Calculated properties

* Ge(100)-(2×1) with every dimer capped by one OH and one H, the OH groups aligned on one side of the row, surface O atom (bonded to H, and to Si of the adsorbate; accepting an H bond from O; 0.4 Å above the adsorbate-free surface's top heavy atom) beside reacted Si2H6 (split into H3OSi (with OH from the slab, on Ge) and H4Si (with no bond to the surface)), surface coverage 0.78 nm⁻²: r2SCAN ΔSCF on r2SCAN+rVV10 geometries (remark: its lab check passed, but had no case like this; other products may be lower) E$_{B}$(O 1s) (adsorbate-free surface E$_{vac}$ = 0, calibrated to one experimental line) 537.36 eV
* α-cristobalite SiO$_{2}$(101) surface with 4.9 single silanol groups per nm², surface O atom (bonded to H and Si, and to Ni of the adsorbate; 0.1 Å below the adsorbate-free surface's top heavy atom) beside the adsorbed product of the step O-H* + Ni(acac)2 → O-Ni(acac)* + Hacac, surface coverage 0.61 nm⁻²: HSE06 ΔSCF on r2SCAN+rVV10 geometries (remark: its lab check passed, but had no case like this; the product may have lower forms) E$_{B}$(O 1s) (adsorbate-free surface E$_{vac}$ = 0, calibrated to one experimental line) 539.36 eV, ΔBE(O 1s) vs. the substrate peak 1.41 eV
* hydroxylated monoclinic HfO2(-111), with 2.3 terminal OH and 2.3 bridging OH per nm², O atom (bonded to C and Ti; one of 2 alike) of intact adsorbed Ti(OiPr)4, coverage 0.57 per nm²: r2SCAN ΔSCF on r2SCAN+rVV10 geometries (remark: its lab check passed, but had no case like this) E$_{B}$(O 1s) (adsorbate-free surface E$_{vac}$ = 0, calibrated to one experimental line) 536.01 eV, ΔBE(O 1s) vs. the substrate peak 0.80 eV, initial-state contribution to the O 1s core-level shift relative to the substrate peak 0.35 eV, core-hole screening contribution to the O 1s BE shift relative to the substrate signal 0.45 eV
* a-InGaZnO$_{4}$ functionalized with OH at 6.9 groups/nm², surface O atom (bonded to Ga, and to Si of the adsorbate; 0.3 Å below the adsorbate-free surface's top heavy atom; one of 2 alike) beside the adsorbed product of the step O-H* + O-SiH(NMe2)2* → (O)2SiH(NMe2)* + HNMe2 (earlier: SiH(NMe2)3 binds at O-H and loses NMe2 as HNMe2), surface coverage 0.86 nm⁻²: HSE06 ΔSCF on r2SCAN+rVV10 geometries (remark: its lab check passed, but had no case like this; one small patch, and a learned potential made the glass; the surface is metastable, as it has a lower form; the product may have lower forms) E$_{B}$(O 1s) (adsorbate-free surface E$_{vac}$ = 0, calibrated to one experimental line) 535.56 eV, ΔBE(O 1s) vs. the substrate peak 1.03 eV
* Ru(0001) surface with a 1/4 ML p(2×2) oxygen adlayer in hcp hollow sites, surface O atom (bonded to Ru, and to Si of the adsorbate; 0.8 Å above the adsorbate-free surface's top heavy atom) beside reacted SiH3(NEt2) (split into C4H11NSi (on O and Ru) and 2 × H (on Ru)), surface coverage 0.99 nm⁻²: r2SCAN ΔSCF on r2SCAN+rVV10 geometries (remark: its lab check passed, but had no case like this; other products may be lower) O 1s core-level binding energy relative to E$_{F}$ (calibrated against one experimental peak) 529.21 eV
* chlorinated α-Al$_{2}$O$_{3}$(0001) surface with 5.1 nm⁻² terminal Cl and 5.1 nm⁻² bridging OH, surface O atom (bonded to 3 Al, and to Hf of the adsorbate; 2.4 Å below the adsorbate-free surface's top heavy atom) beside the adsorbed product of the step O-H* + Hf(NEtMe)4 → O-Hf(NEtMe)3* + HNEtMe, surface coverage 0.73 nm⁻²: r2SCAN ΔSCF on r2SCAN+rVV10 geometries (remark: its lab check passed, but had no case like this; the product may have lower forms) E$_{B}$(O 1s) (adsorbate-free surface E$_{vac}$ = 0, calibrated to one experimental line) 537.81 eV, ΔBE(O 1s) vs. the substrate peak -0.31 eV, initial-state contribution to the O 1s core-level shift relative to the substrate peak 0.18 eV, core-hole screening contribution to the O 1s BE shift relative to the substrate signal -0.49 eV
* clean Ta(110), O atom (bonded to 3 Ta of the surface; one of 2 alike) of reacted O2 (split into 2 × O (on Ta)), surface coverage 0.81 nm⁻²: PBEsol ΔSCF on r2SCAN+rVV10 geometries (remark: other products may be lower) O 1s core-level binding energy relative to E$_{F}$ (calibrated against one experimental peak) 530.81 eV
* hydroxylated wurtzite ZnO(0001) surface with 5.6 OH per nm² in bridge sites, surface O atom (bonded to H and 2 Zn; accepting an H bond from O; 0.2 Å above the adsorbate-free surface's top heavy atom) beside the adsorbed product of the step O-ZnEt* + H2O2 → O-Zn(OEt)* + H2O (earlier: ZnEt2 binds at O-H and loses Et as C2H6), surface coverage 0.92 nm⁻²: HSE06 ΔSCF on r2SCAN+rVV10 geometries (remark: its lab check passed, but had no case like this; the slab has an unscreened polarization field; the slab's own field lowers the top's lines by roughly 0.2 eV against the substrate's; the product may have lower forms) E$_{B}$(O 1s) (adsorbate-free surface E$_{vac}$ = 0, calibrated to one experimental line) 534.44 eV, ΔBE(O 1s) vs. the substrate peak 1.32 eV
* clean Pd(111), O atom (bonded to C, and to Pd of the surface; accepting an H bond from O) of intact adsorbed hexafluoroacetylacetone (enol), surface coverage 0.95 nm⁻²: RPBE ΔSCF on r2SCAN+rVV10 geometries (remark: its lab check passed, but had no case like this) O 1s core-level binding energy relative to E$_{F}$ (calibrated against one experimental peak) 530.26 eV
* clean Cu(100), O atom (bonded to C, and to Cu of the surface) of intact adsorbed HCOOH, surface coverage 0.99 nm⁻²: PBEsol ΔSCF on r2SCAN+rVV10 geometries O 1s core-level binding energy relative to E$_{F}$ (calibrated against one experimental peak) 532.36 eV
* β-Si$_{3}$N$_{4}$(0001) termination carrying 6.0 NH$_{2}$ + 6.0 NH per nm², O atom (in a molecule with no bond to the surface; bonded to C; accepting an H bond from N) of intact adsorbed tBuCOOH, surface coverage 0.67 nm⁻²: PBEsol ΔSCF on r2SCAN+rVV10 geometries (remark: its lab check passed, but had no case like this) E$_{B}$(O 1s) (adsorbate-free surface E$_{vac}$ = 0, calibrated to one experimental line) 535.69 eV
* amorphous Al$_{2}$O$_{3}$ capacitor with TaN(001) electrodes and 4.8 excess O atoms per nm², added O atom (bonded to 1 Ta at 1.77 Å and 1 Al at 1.91 Å with an angle of 168°; 2.0 Å into the amorphous Al2O3 from the electrode's outer plane) at interstitial O (2.0 Å into the amorphous Al2O3 from the electrode's outer plane) in a stack: r2SCAN ΔSCF (remark: atoms' shifts narrowly missed their lab check; one small model of the interface; the stack has a lower, rebuilt form; includes a wider rearrangement of the stack; atoms move off their sites; the oxide's binding energies are probably too high) O 1s BE (vs. E$_{F}$, calibrated to one measured line) 530.41 eV
* Si(100)-(2×1) with every dimer capped by one OH and one H, the OH groups aligned on one side of the row, surface O atom (bonded to Si, and to Ga of the adsorbate; level with the adsorbate-free surface's top heavy atom) beside the adsorbed product of the step O-H* + GaMe3 → O-GaMe2* + CH4, surface coverage 0.85 nm⁻²: r2SCAN ΔSCF on r2SCAN+rVV10 geometries (remark: its lab check passed, but had no case like this; the surface is metastable, as it has a lower form; the product may have lower forms) E$_{B}$(O 1s) (adsorbate-free surface E$_{vac}$ = 0, calibrated to one experimental line) 534.62 eV
* amorphous Ta2O5 with 4.7 OH per nm², surface O atom (bonded to H and 2 Ta, and to Zr of the adsorbate; donating an H bond to N; 1.7 Å below the adsorbate-free surface's top heavy atom) beside the adsorbed product of the step O-H* + Zr(NMe2)4 → O-Zr(NMe2)3* + HNMe2, coverage 0.79 per nm²: PBEsol ΔSCF on r2SCAN+rVV10 geometries (remark: its lab check passed, but had no case like this; one small patch, and a learned potential made the glass; the surface is metastable, as it has a lower form; the product may have lower forms) E$_{B}$(O 1s) (adsorbate-free surface E$_{vac}$ = 0, calibrated to one experimental line) 536.58 eV, ΔBE(O 1s) vs. the substrate peak 1.24 eV
* hydroxylated ($\bar{1}$11) face of monoclinic-phase ZrO$_{2}$ bearing 4.5 bridging OH groups per square nanometer, surface O atom (bonded to 3 Zr, and to Zr of the adsorbate; 0.9 Å below the adsorbate-free surface's top heavy atom) beside the adsorbed product of the step O-H* + O-Zr(C5H5)(NMe2)2* → (O)2Zr(C5H5)(NMe2)* + HNMe2 (earlier: ZrCp(NMe2)3 binds at O-H and loses NMe2 as HNMe2), surface coverage 0.75 nm⁻²: r2SCAN ΔSCF on r2SCAN+rVV10 geometries (remark: its lab check passed, but had no case like this; the product may have lower forms) E$_{B}$(O 1s) (adsorbate-free surface E$_{vac}$ = 0, calibrated to one experimental line) 534.36 eV, ΔBE(O 1s) vs. the substrate peak -0.30 eV, initial-state contribution to the O 1s core-level shift relative to the substrate peak -0.15 eV, core-hole screening contribution to the O 1s BE shift relative to the substrate signal -0.15 eV
* bare Co(0001), O atom (bonded to N, and to Co of the surface) of intact adsorbed N2O, coverage 1.19 per nm²: r2SCAN ΔSCF on r2SCAN+rVV10 geometries (remark: at best metastable, as a reacted form is lower) O 1s core-level binding energy relative to E$_{F}$ (calibrated against one experimental peak) 530.10 eV
* hydroxylated (001) face of anatase-phase TiO$_{2}$ bearing 4.7 terminal OH groups per square nanometer, O atom (in C2H5O; bonded to C, and to Ti of the surface; accepting an H bond from O) of the adsorbed product of the step OH* + EtOH → OEt* + H2O, surface coverage 0.78 nm⁻²: r2SCAN ΔSCF on r2SCAN+rVV10 geometries (remark: the real surface's full reconstruction is left out; the product may have lower forms) E$_{B}$(O 1s) (adsorbate-free surface E$_{vac}$ = 0, calibrated to one experimental line) 536.80 eV, ΔBE(O 1s) vs. the substrate peak 1.14 eV, initial-state contribution to the O 1s core-level shift relative to the substrate peak 0.29 eV, core-hole screening contribution to the O 1s BE shift relative to the substrate signal 0.85 eV
* hydroxylated hexagonal La2O3(0001), with 10.0 OH per nm², surface O atom (bonded to H and 3 La, and to Hf of the adsorbate; donating an H bond to O; 0.1 Å below the adsorbate-free surface's top heavy atom) beside the adsorbed product of the step O-Hf(NMe2)3* + H2O → O-Hf(NMe2)2(OH)* + HNMe2 (earlier: Hf(NMe2)4 binds at O-H and loses NMe2 as HNMe2), coverage 0.83 per nm²: r2SCAN ΔSCF on r2SCAN+rVV10 geometries (remark: its lab check passed, but had no case like this; one of several forms of this termination; the surface is metastable, as it has a lower form; the product may have lower forms; a little less sure, as it converged slowly) E$_{B}$(O 1s) (adsorbate-free surface E$_{vac}$ = 0, calibrated to one experimental line) 534.25 eV
* half-monolayer (2×1) phase of O in triply coordinated sites on Mo(110), surface O atom (bonded to 3 Mo, and to Si of the adsorbate; 0.2 Å above the adsorbate-free surface's top heavy atom) beside reacted SiH2(NEt2)2 (split into C8H21N2Si (on O) and H (on Mo)), surface coverage 0.55 nm⁻²: r2SCAN ΔSCF on r2SCAN+rVV10 geometries (remark: its lab check passed, but had no case like this; other products may be lower) O 1s core-level binding energy relative to E$_{F}$ (calibrated against one experimental peak) 531.32 eV
* bare In0.5Ga0.5As(110), O atom (bonded to C, and to Ga of the surface; accepting an H bond from O) of intact adsorbed hexafluoroacetylacetone (enol), coverage 0.69 per nm²: r2SCAN ΔSCF on r2SCAN+rVV10 geometries (remark: its lab check passed, but had no case like this; the alloy is an ordered stand-in) E$_{B}$(O 1s) (adsorbate-free surface E$_{vac}$ = 0, calibrated to one experimental line) 536.28 eV
* clean MgO(100), surface O atom (bonded to 4 Mg, and to W of the adsorbate; 0.5 Å above the adsorbate-free surface's top heavy atom) beside intact adsorbed W(NtBu)2(NMe2)2, surface coverage 0.57 nm⁻²: HSE06 ΔSCF on r2SCAN+rVV10 geometries (remark: its lab check passed, but had no case like this) E$_{B}$(O 1s) (adsorbate-free surface E$_{vac}$ = 0, calibrated to one experimental line) 534.19 eV, ΔBE(O 1s) vs. the substrate peak 0.49 eV
* clean Pt(111), O atom (bonded to H, and to 2 Pt of the surface) of intact adsorbed OH, surface coverage 0.94 nm⁻²: r2SCAN ΔSCF on r2SCAN+rVV10 geometries O 1s core-level binding energy relative to E$_{F}$ (calibrated against one experimental peak) 530.41 eV
* Ir(111), with a quarter layer of O in fcc hollows (2×2), surface O atom (bonded to 3 Ir, and to B of the adsorbate; level with the adsorbate-free surface's top heavy atom) beside intact adsorbed BMe3, coverage 0.98 per nm²: r2SCAN ΔSCF on r2SCAN+rVV10 geometries (remark: its lab check passed, but had no case like this) O 1s core-level binding energy relative to E$_{F}$ (calibrated against one experimental peak) 530.59 eV
* clean Cu$_{2}$O(111), surface O atom (bonded to Cu, and to C and Al of the adsorbate; 1.2 Å above the adsorbate-free surface's top heavy atom) beside reacted AlMe3 (split into CH3Al (on O), CH3 (on O) and CH3CuO (with CuO from the slab, with no bond to the surface)), surface coverage 0.81 nm⁻²: HSE06 ΔSCF on r2SCAN+rVV10 geometries (remark: its lab check passed, but had no case like this; another termination may be more stable; the surface is metastable, as it has a lower form; includes a rearrangement of the slab; other products may be lower) E$_{B}$(O 1s) (adsorbate-free surface E$_{vac}$ = 0, calibrated to one experimental line) 536.43 eV, ΔBE(O 1s) vs. the substrate peak 0.76 eV
* hydroxylated (010) surface of β-Ga$_{2}$O$_{3}$ with OH densities of 5.8 nm⁻² (terminal) and 5.8 nm⁻² (bridging), surface O atom (bonded to 2 H and Ga; donating an H bond to Br; 0.2 Å below the adsorbate-free surface's top heavy atom) beside reacted HBr (split into Br (on Ga) and H (on O)), surface coverage 0.73 nm⁻²: HSE06 ΔSCF on r2SCAN+rVV10 geometries (remark: its lab check passed, but had no case like this; other products may be lower) E$_{B}$(O 1s) (adsorbate-free surface E$_{vac}$ = 0, calibrated to one experimental line) 539.40 eV, ΔBE(O 1s) vs. the substrate peak 3.64 eV
* structurally distorted (100)-oriented cubic TaN with a bare surface, O atom (bonded to C, and to Ta of the surface) of intact adsorbed acetone, surface coverage 0.65 nm⁻²: r2SCAN ΔSCF on r2SCAN+rVV10 geometries (remark: its lab check passed, but had no case like this; the thin slab distorts; the surface is metastable, as it has a lower form; the slab is probably too thin, so it may be 0.4 eV off) O 1s core-level binding energy relative to E$_{F}$ (calibrated against one experimental peak) 530.66 eV
* clean AlN(10$\bar{1}$0), O atom (in C6O5W; bonded to C, and to Al of the surface; O-C 1.21 Å, O-surface Al 1.94 Å) of reacted W(CO)6 (split into C6O5W (on Al and N) and O (on Al)), surface coverage 1.08 nm⁻²: r2SCAN ΔSCF on r2SCAN+rVV10 geometries (remark: its lab check passed, but had no case like this; other products may be lower) E$_{B}$(O 1s) (adsorbate-free surface E$_{vac}$ = 0, calibrated to one experimental line) 537.97 eV
* half-monolayer (2×1) phase of O in triply coordinated sites on W(110), O atom (in OH; bonded to H, and to 3 W of the surface) of the adsorbed product of the step H2O → OH* + H* (H2O dissociates at a bond to H), surface coverage 0.88 nm⁻²: PBEsol ΔSCF on r2SCAN+rVV10 geometries (remark: its lab check passed, but had no case like this; the product may have lower forms) O 1s core-level binding energy relative to E$_{F}$ (calibrated against one experimental peak) 532.56 eV
* fluorinated bixbyite In$_{2}$O$_{3}$(111) with a bridging fluorine density of 3.4 × 10¹⁴ cm⁻², surface O atom (bonded to H and 3 In; 0.7 Å below the adsorbate-free surface's top heavy atom) beside reacted HCl (split into Cl (on In) and H (on O)), surface coverage 0.56 nm⁻²: HSE06 ΔSCF on r2SCAN+rVV10 geometries (remark: its lab check passed, but had no case like this; other products may be lower) E$_{B}$(O 1s) (adsorbate-free surface E$_{vac}$ = 0, calibrated to one experimental line) 538.17 eV, ΔBE(O 1s) vs. the substrate peak 2.80 eV
* amorphous Ta$_{2}$O$_{5}$ capacitor with TiN(001) electrodes and 5.2 excess O atoms per nm², O atom (bonded to 2 Ta at 1.87 to 1.92 Å with an angle of 157°; 3.4 Å from the defect's centre; 5.2 Å into the amorphous Ta2O5 from the electrode's outer plane) at N on O's site (2.0 Å into the amorphous Ta2O5 from the electrode's outer plane) in a stack: PBEsol ΔSCF on r2SCAN geometries (remark: atoms' shifts narrowly missed their lab check; one small model of the interface; the oxide's binding energies are probably too high) O 1s BE (vs. E$_{F}$, calibrated to one measured line) 530.32 eV